Calculated properties

Compound	Symmetry	Theory	Result
BaIrIn4	Pmma	r2SCAN	mean net atomic charge of Ba from Bader analysis 1.19 e; mean net atomic charge of Ir from Bader analysis -1.40 e; mean net atomic charge of In from Bader analysis 0.05 e
Tl3GeF7	Cm	r²SCAN+rVV10	mean net atomic charge of Tl from Bader analysis 0.87 e; mean net atomic charge of Ge from Bader analysis 2.79 e; mean net atomic charge of F from Bader analysis -0.77 e
Sc6Ni7Zn16	Fm-3m	r2SCAN	mean net atomic charge of Sc from Bader analysis 1.48 e; mean net atomic charge of Ni from Bader analysis -0.68 e; mean net atomic charge of Zn from Bader analysis -0.26 e
Sr3Fe2VO9	P-3m1	r²SCAN+U	mean net atomic charge of Sr from Bader analysis 1.64 e; mean net atomic charge of Fe from Bader analysis 1.94 e; mean net atomic charge of V from Bader analysis 2.38 e; mean net atomic charge of O from Bader analysis -1.24 e
alpha-NaHg	-	r2SCAN	mean net atomic charge of Na from Bader analysis 0.78 e; mean net atomic charge of Hg from Bader analysis -0.78 e
ZrRuRhAl	F-43m	r2SCAN	mean net atomic charge of Zr from Bader analysis 1.67 e; mean net atomic charge of Ru from Bader analysis -1.59 e; mean net atomic charge of Rh from Bader analysis -1.64 e; mean net atomic charge of Al from Bader analysis 1.56 e
La3NiPt	P21/m	r2SCAN	mean net atomic charge of La from Bader analysis 1.03 e; mean net atomic charge of Ni from Bader analysis -1.10 e; mean net atomic charge of Pt from Bader analysis -1.99 e
Cu2ZrSe2S	C2/m	r2SCAN	mean net atomic charge of Cu from Bader analysis 0.37 e; mean net atomic charge of Zr from Bader analysis 1.98 e; mean net atomic charge of Se from Bader analysis -0.84 e; mean net atomic charge of S from Bader analysis -1.03 e